Calculated properties

| crystal | symmetry | functional | remark | highest phonon wavenumber at q = 0 (without LO–TO splitting) [cm-1] |
|---|---|---|---|---|
| trigonal Y2Zn3Zr | P-3m1 | PBEsol | without LO-TO splitting | 183 |
| monoclinic BiSbSc2Te6 | Cm | PET-OMAD-S+D3(BJ) (machine-learned potential) | without LO-TO splitting | 238 |
| tetragonal Cu2Pd5Ti | I4/mmm | PBEsol | without LO-TO splitting | 232 |
| rhombohedral AlMo4Nb2Ti | R-3m | PET-OMat-S (machine-learned potential) | without LO-TO splitting | 303 |